HSE06 hybrid DFT gives YHg3 [P6_3/mmc] (crystal structure from r2SCAN) a ρ₀λ product along a (constant mean free path approximation) of 13.9 ×10⁻¹⁶ Ω m², a c-axis ρ₀λ figure of merit in the constant-mean-free-path approximation of 14.5 ×10⁻¹⁶ Ω m² and a ρ·λ (constant-MFP model, with ρ taken as 3/Tr σ) of 14.1 ×10⁻¹⁶ Ω m². DFT (PBEsol) predicts that YNiAl [P-62m] (crystal structure from r2SCAN) has a ρ₀λ product along a (constant mean free path approximation) of 18.1 ×10⁻¹⁶ Ω m², a c-axis ρ₀λ figure of merit in the constant-mean-free-path approximation of 7.81 ×10⁻¹⁶ Ω m² and a ρ·λ (constant-MFP model, with ρ taken as 3/Tr σ) of 12.6 ×10⁻¹⁶ Ω m². DFT (PBEsol) gives LiRuIn2 [Fm-3m] (remark: not checked against measurements) a ρλ at constant λ of 9.80 ×10⁻¹⁶ Ω m². LAK predicts that YZnSn2 [P4/nmm] (crystal structure from r2SCAN) has a ρ₀λ product along a (constant mean free path approximation) of 13.1 ×10⁻¹⁶ Ω m², a c-axis ρ₀λ figure of merit in the constant-mean-free-path approximation of 24.0 ×10⁻¹⁶ Ω m² and a ρ·λ (constant-MFP model, with ρ taken as 3/Tr σ) of 15.5 ×10⁻¹⁶ Ω m². HSE06 hybrid DFT predicts that Mg3Hg [P63/mmc] (r2SCAN structure) has a ρ₀λ product along a (constant mean free path approximation) of 18.1 ×10⁻¹⁶ Ω m², a c-axis ρ₀λ figure of merit in the constant-mean-free-path approximation of 25.3 ×10⁻¹⁶ Ω m² and a ρ·λ (constant-MFP model, with ρ taken as 3/Tr σ) of 20.0 ×10⁻¹⁶ Ω m². TASK predicts that Li2Pt [P6/mmm] (remark: not checked against measurements; the lattice has imaginary phonons at 295 K in one or more functionals) has a ρ₀λ product along a (constant mean free path approximation) of 27.8 ×10⁻¹⁶ Ω m², a c-axis ρ₀λ figure of merit in the constant-mean-free-path approximation of 6.67 ×10⁻¹⁶ Ω m² and a direction-averaged ρ₀λ product (constant mean free path approximation) of 13.5 ×10⁻¹⁶ Ω m². r2SCAN meta-GGA predicts that BaIrP [P2_13] (crystal structure from r2SCAN) has a ρλ at constant λ of 38.0 ×10⁻¹⁶ Ω m². HSE06 hybrid DFT predicts that Ti6Ge5 [Ibam] (r2SCAN-optimized geometry with lattice parameters c < a < b) has a ρ₀λ product along a (constant mean free path approximation) of 29.7 ×10⁻¹⁶ Ω m², a ρλ along the b axis at constant λ of 40.3 ×10⁻¹⁶ Ω m², a c-axis ρ₀λ figure of merit in the constant-mean-free-path approximation of 16.1 ×10⁻¹⁶ Ω m² and a ρ·λ (constant-MFP model, with ρ taken as 3/Tr σ) of 24.8 ×10⁻¹⁶ Ω m².